Computed values

Formula & Symmetry & System & Theory & Remark & Result & experiment \\
\hline
cubic barium titanium oxide & Pm-3m & (001) in-plane biaxial strain of -1.5% & PBEsol & - & density 6.268 g/cm³; mean distance to the nearest neighbour 2.132 Å; shortest distance from Ba to its first shell of neighbours 2.771 Å; longest distance from Ba to its first shell of neighbours 2.808 Å; strain normal to the (001) plane 1.104 % & unstrained BaTiO3 (cubic, Pm-3m): density = 6.02 g/cm³ \\
Ag2In2SnSb & P-4m2 & - & PBEsol & - & density 7.767 g/cm³; mean distance to the nearest neighbour 2.872 Å; lattice constant a 4.707 Å; lattice constant c 6.618 Å; mean distance from the Ag site to its 8 nearest neighbours 2.877 Å & - \\
Hf3Cu & Pm-3m & - & r2SCAN & - & density 12.98 g/cm³; lattice constant a 4.247 Å & - \\
CoNi2Al intermetallic & R3m & - & PBE & - & density 7.247 g/cm³; mean distance to the nearest neighbour 2.467 Å; lattice constant a 2.602 Å; lattice constant c 23.83 Å; mean distance from the Ni site to its 12 nearest neighbours 2.548 Å & - \\
cubic perovskite strontium hafnium sulfide & - & - & PBEsol & - & density 5.040 g/cm³; mean distance to the nearest neighbour 2.666 Å; lattice constant a 4.924 Å; mean distance from the S site to its 2 nearest neighbours 2.462 Å & - \\
ScRh6C2S2 & Pm & - & PBEsol & - & density 8.609 g/cm³; mean distance to the nearest neighbour 2.097 Å; lattice constant a 6.762 Å; lattice constant b 3.238 Å; lattice constant c 7.123 Å; β of the conventional cell 111.9 ° & - \\
Al & Im-3m & - & PBEsol & - & density 2.702 g/cm³; mean distance to the nearest neighbour 2.782 Å; lattice constant a 3.213 Å; shortest distance from Al to another atom 2.782 Å & Al (phase not stated): density = 2.7 g/cm³ (293 K, cubic) \\
strontium aluminum tin oxide (SrAl2SnO6) & P4/mmm & - & r2SCAN & - & density 5.791 g/cm³; mean distance to the nearest neighbour 1.987 Å; lattice constant a 3.736 Å; lattice constant c 7.322 Å; mean distance from the Sn site to its 12 nearest neighbours 2.532 Å & - \\
MgCdSc4O8 & F-43m & - & PBEsol & - & density 4.242 g/cm³; mean distance to the nearest neighbour 2.085 Å; lattice constant a 8.862 Å; mean distance from the Sc site to its 6 nearest neighbours 2.112 Å & - \\
O3-sodium chromite & R-3m & - & PBEsol & not the ground state & density 4.375 g/cm³; mean distance to the nearest neighbour 2.093 Å; lattice constant a 2.986 Å; lattice constant c 15.78 Å; mean distance from the Cr site to its 6 nearest neighbours 2.007 Å & a = 2.968, c = 15.94 Å (α-NaFeO2 type) \\
iron aluminum silicide (Fe3AlSi) & Pm-3m & - & PBEsol & - & density 5.263 g/cm³; mean distance to the nearest neighbour 2.234 Å; lattice constant a 4.126 Å; mean distance from the Si site to its 6 nearest neighbours 2.063 Å & - \\
Fe2MnNi intermetallic & P4/mmm & - & PBEsol & doubtful & density 8.881 g/cm³; mean distance to the nearest neighbour 2.443 Å; lattice constant a 2.451 Å; lattice constant c 21.05 Å; mean distance from the Mn site to its 14 nearest neighbours 2.593 Å & - \\
LiHTa2O6 & R3 & - & PBE & - & density 7.827 g/cm³; mean distance to the nearest neighbour 1.774 Å; lattice constant a 4.900 Å; lattice constant c 14.26 Å; mean distance from the Ta site to its first shell of neighbours 1.970 Å & - \\
CdMnSeTe & R3m & spins alternating (10-11) planes & PBEsol & - & density 5.456 g/cm³; mean distance to the nearest neighbour 2.593 Å & - \\
sodium scandium bismuth antimonide (Na2ScBiSb) & P4/nmm & - & PBEsol & - & density 4.633 g/cm³; mean distance to the nearest neighbour 3.043 Å; lattice constant a 4.235 Å; lattice constant c 16.85 Å; mean distance from the Sc site to its 12 nearest neighbours 3.630 Å & - \\
magnesium tin zinc oxide (MgSn2ZnO4) & P3m1 & - & PBEsol & - & density 5.388 g/cm³; mean distance to the nearest neighbour 2.052 Å; lattice constant a 3.310 Å; lattice constant c 12.70 Å; mean distance from the Sn site to its 4 nearest neighbours 2.353 Å & - \\
Ag5AuSn2 intermetallic & Amm2 & - & PBEsol & - & density 11.10 g/cm³; mean distance to the nearest neighbour 2.903 Å; lattice constant a 4.737 Å; lattice constant b 5.936 Å; lattice constant c 10.36 Å; mean distance from the Ag site to its 12 nearest neighbours 2.950 Å & - \\
AgAl3 intermetallic & P4/mmm & - & PBE & - & density 4.674 g/cm³; mean distance to the nearest neighbour 2.861 Å; lattice constant a 2.878 Å; lattice constant c 8.099 Å; mean distance from the Ag site to its 12 nearest neighbours 2.863 Å & - \\
scandium gallium nitride (Sc4GaN5) & R-3m & - & PBEsol & - & density 4.899 g/cm³; mean distance to the nearest neighbour 2.206 Å; lattice constant a 3.143 Å; lattice constant c 38.00 Å; mean distance from the Ga site to its 6 nearest neighbours 2.163 Å & - \\
vanadium cobalt silicide (VCoSi) & F-43m & uniaxial strain ε = +3% along [001] & PBE & - & density 5.692 g/cm³; mean distance to the nearest neighbour 2.356 Å; shortest distance from Co to its first shell of neighbours 2.356 Å; longest distance from Co to its first shell of neighbours 2.356 Å; mean transverse strain -0.836 % & - \\
hafnium tin sulfide (Hf3SnS8) & P-3m1 & - & rVV10 & - & density 5.484 g/cm³; mean distance to the nearest neighbour 2.581 Å; lattice constant a 3.684 Å; lattice constant c 23.45 Å; mean distance from the Sn site to its 6 nearest neighbours 2.607 Å & - \\
Sn9Si7 & Pm & - & PBEsol & - & density 4.737 g/cm³; mean distance to the nearest neighbour 2.527 Å; lattice constant a 7.398 Å; lattice constant b 4.265 Å; lattice constant c 14.05 Å; β of the conventional cell 90.11 ° & - \\
niobium tantalum nitride (NbTaN2) & P-6m2 & - & r2SCAN & - & density 11.56 g/cm³; mean distance to the nearest neighbour 2.227 Å; lattice constant a 2.947 Å; lattice constant c 5.767 Å; mean distance from the Ta site to its 6 nearest neighbours 2.224 Å & - \\
Pt2SSe & P-6m2 & - & PBEsol & - & density 12.04 g/cm³; mean distance to the nearest neighbour 2.587 Å; lattice constant a 3.812 Å; lattice constant c 5.496 Å; mean distance from the Pt site to its 8 nearest neighbours 2.633 Å & - \\